DFT results

| Formula | Symmetry | System | Method | Formation energy from the elements [eV/atom] | experimental value |
|---|---|---|---|---|---|
| OPb2Zr6 | P4/mnc | - | r²SCAN | -0.8 | - |
| AsSc5Se5 | C2/m | - | r²SCAN | -1.9 | - |
| HfTaRe | Imma | - | r²SCAN | -0.4 | - |
| Ac2MgO2 | I4/mmm | - | r²SCAN | -2.4 | - |
| KLiS | P63/mmc | - | r2SCAN+rVV10 | -1.4 | - |
| Ag5Cl12In2 | C2/m | - | r²SCAN | -0.9 | - |
| N2OTi6 | P42/mnm | - | r²SCAN | -1.6 | - |
| FeIr | Pmma | without spin polarization | r²SCAN | 0.3 | - |
| Se3Sn2 | P-3m1 | - | optB86b-vdW | -0.4 | - |
| ordered Hf0.375Zr0.625N | P-6m2 | - | r²SCAN | -1.9 | - |
| ordered InSb0.875As0.125 | F-43m | - | r²SCAN | -0.3 | - |
| Ba8HfTi7O24 | I4mm | - | HSE06 | -3.2 | - |
| Ca2GaN4P | Pmn21 | - | HSE06 | -0.8 | - |
| hexagonal BiK3 | P63/mmc | - | r2SCAN+rVV10 | -0.5 | formation enthalpy = -226.5 kJ/mol |
| VFeCo4Ga2 | I41/amd | - | r²SCAN | -0.3 | - |
| N2SmTh | R-3m | - | r²SCAN | -1.8 | - |
| ZnInAlS4 | I-4 | - | r2SCAN+rVV10 | -1.0 | - |
| Be4MgNi5 | P4/mmm | - | r²SCAN | -0.4 | - |
| La3RhSe2 | I4/mmm | - | r²SCAN | -1.7 | - |
| C15Fe5Y12 | P-62m | - | r²SCAN | -0.4 | - |
| In2Ir | Fddd | - | r²SCAN | -0.3 | - |
| triclinic NiO6V2 | - | - | r2SCAN+U+rVV10 | -2.1 | - |
| Ga8Ho3Rh3 | Immm | - | r²SCAN | -0.8 | - |
| As2Ca2Mg2O | I4/mmm | - | r²SCAN | -1.7 | - |